Computed values

Within r2SCAN, interstitial O near the interface of amorphous ZrO2 on amorphous Al2O3 (1.2 Å into the amorphous Al2O3 from interface 2, bonded to 1 Al + 1 O + 1 Zr at charge 0, bonded to 2 Al + 1 Zr at charge -2) (remark: one site in one model; the defect moves or rebonds away from this site; not converged with the cell's size; its depth differs with its charge; the same calculation in HSE06 missed its lab check) is found to have a (0/-2) charge transition level above the VBM of amorphous ZrO2 of 1.38 eV.